formula, space group, case, theory, remark, result
SiMe2Cl2 adsorbed on amorphous HfO2 with 6.7 OH per nm², -, "coverage 0.84 per nm², intact", r2SCAN+rVV10, "one small patch, and a learned potential made the glass; at best metastable, as a reacted form is lower in r2SCAN+rVV10; a bond of the surface opens", d_min(Cl_ads-Hf_surf) 2.79 angstrom; d_min(Si_ads-O_surf) 1.66 angstrom; largest change in Si–Cl bond distance upon adsorption 0.328 angstrom; largest change in Si–C bond distance upon adsorption 0.028 angstrom
bare C54-TiSi2(001) slab, -, "tetrakis(dimethylamido)hafnium adsorbed on a full inhibitor layer of (dimethylamino)trimethylsilane (bound by SiMe3(NMe2) → SiC3H9* + C2H6N*; 1.3 per nm²), less one molecule per cell,, simulation cell cross-section 1.57 nm²", r2SCAN+rVV10, "not checked against measurements; the inhibitors move aside, over an unknown barrier; the slab has a lower form", "molecular adsorption energy, E(surface + molecule) − E(surface) − E(molecule) -2.94 eV"
aqueous Si-O scission with HF as the etching species (SiF3-OSi(OH)2F cluster for SiO2), -, "microsolvated by 3 extra waters, 1 mol/L etchant, associative route", ωB97M-V/SMD//B3LYP-D4, this method missed its lab check; the change with temperature is unreliable, "free energy of activation ΔG_act (80 °C, max. rise from reactants or any prior minimum) 32.5 kJ mol⁻¹; log10 of the per-bond transition state theory rate in s⁻¹ at 80 °C in 1 M etchant 8.1"
"dehydrated amorphous SiO2 with strained, exposed Si sites and 1.4 free OH/nm²", -, "C atom (bonded to 2 H and 2 C) of intact adsorbed EtCOOH, coverage 0.69 × 10¹⁴ cm⁻²", r2SCAN on r2SCAN+rVV10 geometries, "one small patch, and a learned potential made the glass; the surface is metastable, as it has a lower form; at best metastable, as a reacted form is lower", "ground-state Bader charge of C 0.04 e; Bader charge of C with the core hole (hole charge included) -1.06 e; ΔN_Bader of the adsorbate (core-hole state minus ground state, overestimates charge transfer) 0.10"
c-Si, -, "indium–iron complex (In(Si)–Fe(i)), charge +1, spin 2, about Cs symmetry, nucleus: Si with 4 Si at 2.36 Å, 5.93 Å from the atom with the most spin, mean of 2 alike", PBEsol on HSE06 geometries, another electronic state than HSE06's; not a gapped ground state in this method; the isotropic part lacks core polarization, A_iso(²⁹Si) -4.02 MHz; anisotropic HF interaction constant b for ²⁹Si (defined by A∥ = a + 2b) -0.69 MHz
amorphous In-Ga-Zn oxide (In:Ga:Zn = 1:3:2), -, "O atom (bonded to 2 In and 1 Ga at 1.85 to 2.22 Å), defect-free, quenched sample 1", r2SCAN with semicore states, such values missed their lab check; a learned potential made the glass, ¹⁷O quadrupole coupling constant (C_Q) 5.21 MHz
the aqueous cleavage of the Si-Si bond of SiH(OH)-SiH2 in the ring SiH(OH)(SiH2)3 (a cluster model of amorphous silicon) by water, -, "3 further explicit waters, in pure water, direct path with no adduct", B3LYP-D4/C-PCM, this method missed its lab check, free-energy increase ΔG at 25 °C between the two states identified by ωB97M-V as setting the barrier 72.4 kJ mol⁻¹
β-Si3N4, -, "beryllium substitutional on silicon (BeSi), charge state -2, free-carrier scattering neglected, defect concentration 1 × 10²⁰ cm⁻³", HSE06 (partly with r2SCAN force constants) + T-matrix and Boltzmann transport, the same calculation in r2SCAN missed its lab check on dopants that give free carriers; the defect's scattering is probably a little low; the change in the bonds probably reaches beyond the atoms calculated; this method makes the pure crystal's conductivity far too high, mode-averaged phonon-defect scattering rate at ν = 2 THz 0.13 ns⁻¹; mode-averaged phonon-defect scattering rate at ν = 3 THz 0.95 ns⁻¹; mode-averaged phonon-defect scattering rate at ν = 4 THz 1.5 ns⁻¹; mode-averaged phonon-defect scattering rate at ν = 6 THz 12 ns⁻¹; mode-averaged phonon-defect scattering rate at ν = 8 THz 41 ns⁻¹; mode-averaged phonon-defect scattering rate at ν = 12 THz 67 ns⁻¹
N (interstitial) at the CoSi2(111)∥Ti(0001) coincidence interface (CoSi2 termination: Si), -, "1 solute per 0.86 nm², 7:12 surface unit cell match, twist angle 10.9°, Ti strain -2.2% and -2.2%", r2SCAN, "this method missed its lab check; an idealized interface, with no sites tried inside the Ti; the partner has distorted; the fracture surfaces are metastable; the host has moments that may be an artifact; the interface was relaxed in a higher electronic state; the conductor would break within itself first", "Rice-Wang change in work of separation per solute atom, solute on the Ti fracture surface (negative if embrittling) 0.41 eV; change in ideal work of separation per area, solute remaining on the Ti surface 0.08 J m-2"
clean α-Al2O3(0001) surface, -, "F atom (in C2F3O2; bonded to C; one of 2 alike) of reacted CF3COOH (split into C2F3O2 (on Al) and H (on O)), coverage 0.73 × 10¹⁴ cm⁻²", HSE06 ΔSCF on r2SCAN+rVV10 geometries, not checked against measurements; other products may be lower, F 1s core-level shift with respect to C-bound F in gaseous CF3COOH -0.58 eV
gas-phase dissociative ionization e⁻ + VMe2 → VMe + CH3⁺ + 2 e⁻, -, -, CCSD(T)//ωB97X-D3(BJ), not checked against measurements, thermochemical threshold at 0 K 12.35 eV
w-AlN, -, "nickel substitutional on aluminum (NiAl), uncharged, 3 unpaired electrons per defect, mean over crystal directions", r2SCAN + T-matrix and Boltzmann transport, this method missed its lab check; leaves out scattering by the defect's spin or reorientation, defect density threshold for 10% suppression of κph at T = 300 K 7.1e+18 cm⁻³; defect density threshold for 50% suppression of κph at T = 300 K 1.2e+20 cm⁻³
cubic N1 Ti1, "Fm-3m, #225", "uniaxial tension along [100] superimposed on a constant hydrostatic pressure of 4 GPa, other stress components relaxed, stress and strain relative to the hydrostatic state", PBEsol, not checked against measurements; in r2SCAN an instability sets in before the peak, "theoretical tensile strength, taken at the first true-stress peak 38.8 GPa; nominal tensile strain at the stress maximum 15 %"
gas-phase reaction BHCl2 → BCl2 + H, -, -, optB88-vdW//PBE0-D3(BJ), not checked against measurements, reaction enthalpy at 298 K 426.8 kJ mol⁻¹
one hafnium atom on an unsupported 1H-MoS2 monolayer with a pair of sulfur vacancies stacked directly above one another in the two faces, -, at its adsorption site, r2SCAN+rVV10, -, Bader charge of Hf 1.33 e; Hf magnetic moment (Hirshfeld) 0.00 Bohr magnetons; net spin magnetization 0 Bohr magnetons; nearest-neighbor Hf–Mo distance 2.64 angstrom
splitting of CH2NH* into co-products CH2* and NH* on the (111) face of molybdenum, -, -, RPBE//rev-vdW-DF2, -, transition-state energy relative to the adsorbed reactant 1.04 eV; transition-state energy relative to the gas-phase reactant -0.56 eV
decomposition of surface-bound SiF to F* and Si* on Si-terminated Mo3Si (110), -, -, rev-vdW-DF2, -, "breaking F-Si bond distance at the TS 1.85 angstrom; ν‡ (magnitude of the imaginary frequency, fixed slab) 149 1/cm; net Bader charge on the adsorbate in the activated complex -0.48 e; zero-point vibrational energy correction to the forward reaction barrier -0.03 eV"
free pair of neutral boron and argon atoms, -, "unrestricted formalism, lowest electronic state obtained", scalar-relativistic LDA, unlike r2SCAN's, excess of α over β electrons at an interatomic distance of 0.25 Å 1; excess of α over β electrons at an interatomic distance of 0.7 Å 1
amorphous In-Zn oxide (In:Zn = 1:1), -, "13 O atoms (those within 4 Å of the defect) at interstitial H (charge -1; as H on metal; nearest metals Zn at 1.7 Å, Zn at 1.8 Å, In at 2.8 Å, Zn at 2.9 Å and Zn at 3.1 Å)", r2SCAN, "not checked against measurements; a learned potential made the glass; usually not the lowest form at this charge; without the cell's charged background, about 0.2 eV higher per unit of positive charge", "mean O 1s ΔBE (initial state, same atoms, defective minus defect-free) -0.14 eV"
aqueous acid–base equilibrium [Zr(C2H4NO2)(OH)3(H2O)] ⇌ H⁺ + [Zr(C2H4NO2)(OH)4]⁻, -, "ligand, in any protonation state: glycinate", r2SCAN-D4/SMD//B3LYP-D4 with 12 explicit outer waters, the same calculation in ωB97M-V/SMD missed its lab check; the method's mean absolute error on like measurements is 2.6 log units, ionisation constant pKa at 25 °C 6.1
a-InGaZnO4 (cooling rate 270 K/ps), -, "In atom (bonded to 7 O; 2.78 Å from the defect) at interstitial H (charge +1; as a hydroxyl; nearest metals In at 2.6 Å, In at 2.7 Å, In at 2.8 Å, Ga at 2.8 Å and Zn at 2.9 Å)", r2SCAN, "not checked against measurements; a learned potential made the glass; includes a lasting rearrangement of the glass; without the cell's charged background, about 0.2 eV higher per unit of positive charge; with the core hole its sign may differ", "initial-state In 1s core-level binding energy shift relative to the In average in the defect-free film 0.00 eV; In 1s BE shift (initial state only, same atom, defective minus pristine) 0.14 eV"
"loss of one H atom from adsorbed CH3CH2CH2 to the Al/Ir-terminated IrAl(110) surface, leaving CH3CHCH2* and H*", -, -, harmonic transition-state theory on RPBE//rev-vdW-DF2, -, "log10(k1/s⁻¹), forward step, T = 200 °C 7.0; log10(k1/s⁻¹), forward step, T = 300 °C 8.0; log10(k1/s⁻¹), forward step, T = 400 °C 8.8; lg(k_rev/s⁻¹) at 300 °C, site-normalised, unit coverages 2.7"
3C-SiC, F-43m, "vacancy of C next to a vacancy of Si, 3C polytype, charge -1, spin 1/2, about Cs symmetry, nucleus: Si with 4 C at 1.88 to 1.89 Å, 4.62 Å from the atom with the most spin", HSE06, the isotropic part lacks core polarization, A_iso(²⁹Si) -4.92 MHz; anisotropic HF interaction constant b for ²⁹Si (defined by A∥ = a + 2b) -0.91 MHz
bare Ru(0001) surface, -, "surface Ru atom (bonded to 9 Ru, and to B and Cl of the adsorbate; 0.1 Å above the adsorbate-free surface's top heavy atom; one of 2 alike) beside reacted BCl3 (split into BCl2 (on Ru) and Cl (on Ru)), coverage 0.99 × 10¹⁴ cm⁻²", RPBE ΔSCF on r2SCAN+rVV10 geometries, "its lab check passed, but had no case like this; other products may be lower", BE(Ru 3d5/2) relative to the Fermi edge with single-line experimental calibration 279.79 eV; Ru 3d5/2 relative binding energy (substrate line set to zero) -0.21 eV
N3≡Ga• dangling bond near the SiO2/GaN(1-100) interface, -, "z = 0.7 Å into GaN, with z = 0 at interface 2", HSE06, one site in one model, "net magnetic moment (spin only) in charge state 0 1 Bohr magnetons; distance from the Ga atom to its nearest bonded neighbor, N, in the 0 charge state 1.997 angstrom; atomic charge of Ga in the intrinsic atomic orbital basis, charge state 0 0.59 e; largest atomic Hirshfeld spin population, on Ga, charge state 0 0.52 Bohr magnetons"
free pair of neutral oxygen and cesium atoms, -, "most stable electronic state found, E = 0 for the dissociated atoms", scalar-relativistic PBE0, not checked against measurements, potential energy of interaction with the atoms 0.5 Å apart 867.9 eV; potential energy of interaction with the atoms 0.6 Å apart 496.4 eV; potential energy of interaction with the atoms 0.7 Å apart 303.1 eV; potential energy of interaction with the atoms 0.8 Å apart 190.4 eV; potential energy of interaction with the atoms 0.9 Å apart 117.6 eV; potential energy of interaction with the atoms 1 Å apart 70.66 eV
the gas-phase dissociative electron attachment e⁻ + InMe2(OMe) → InMe2⁻ + OCH3, -, -, PBE0-D3(BJ)//ωB97X-D3(BJ), not checked against measurements, thermochemical threshold at 0 K 2.01 eV
a-In–Ga–Zn–O with cation ratio In:Ga:Zn = 4:2:3, -, "Zn atom (bonded to 4 O; 3.53 Å from the defect) at an O vacancy holding two H (charge +2; as one H on metal and a hydroxyl; the missing O was bonded to 3 In and 1 Zn; nearest metals In at 2.0 Å, Zn at 2.1 Å, In at 2.3 Å, In at 2.7 Å and Ga at 3.1 Å)", LAK on r2SCAN geometries, such values missed their lab check; a learned potential made the glass, ⁶⁷Zn NQCC (C_Q) 16.7 MHz
tetragonal Mo2 N1, "I4_1/amd, #141", ruthenium interstitial migration, HSE06 on r2SCAN geometries, "not checked against measurements; the host's order may not be its lowest; the perfect host can distort, which makes this less sure; a lower, rearranged form of the interstitial may be missing; a lower, disordered structure isn't counted; a hybrid on so coarse a k-mesh is unreliable in a metal", migration energy for three-dimensional diffusion 1.24 eV
bixbyite In2O3, Ia-3, "Mn on In's site, on the 24d site with 6 O neighbours at a mean 2.19 Å, in the growth that favours it most, with chemical potentials relative to the elements of -2.98 eV for Mn and -2.22 eV for In", r2SCAN with HSE06 band edges, not converged with the cell's size; the defect may not keep this charge in a larger cell; not checked against measurements, formation energy at the VBM for charge state +3 -2.12 eV
"amorphous WO3, OH coverage 4.1 nm⁻² (native WOx model)", -, "reaction O-H* + RuO4 → O-RuO3(OH)*, simulation cell cross-section 1.46 nm²", r2SCAN+rVV10, this method missed its lab check on barriers; a lower path may exist; one patch of a glass that a learned potential made, surface reaction barrier starting from the adsorbed state 1.28 eV; transition-state energy referenced to the reactants at infinite separation 0.59 eV
amorphous indium zinc oxide with an atomic In:Zn ratio of 2:1, -, "In atom (bonded to 6 O at 2.09 to 2.41 Å), non-defective cell, melt-quench realization 2", r2SCAN, "such values missed their lab check, which had only other elements; a learned potential made the glass", ¹¹⁵In quadrupolar coupling constant C_Q -306 MHz; quadrupole asymmetry parameter η 0.63